r2SCAN run on Nb5Te4 (space group I4/m), under uniaxial strain of +3% in the [001] direction, other dimensions fixed finished: mean distance to the nearest neighbour = 2.862 Å, shortest distance from Nb to its first shell of neighbours = 2.858 Å, longest distance from Nb to its first shell of neighbours = 3.018 Å
PBEsol run on Mn8Co10NiPd (space group I4/mmm), ε_biax = +2.4% in the (001) plane, all other strains zero finished: mean distance to the nearest neighbour = 2.458 Å, shortest distance from Ni to its first shell of neighbours = 2.561 Å, longest distance from Ni to its first shell of neighbours = 2.907 Å
HSE06 run on Al2PSb (space group I-42d), under uniaxial strain of -2.4% in the [100] direction, other dimensions fixed finished: mean distance to the nearest neighbour = 2.436 Å, shortest distance from P to its first shell of neighbours = 2.371 Å, longest distance from P to its first shell of neighbours = 2.374 Å
r2SCAN run on TiAgCu2 (space group Pmm2), using the CoAgCu2 cell parameters finished: mean distance to the nearest neighbour = 2.528 Å, mean distance from the Ti site to its 12 nearest neighbours = 2.678 Å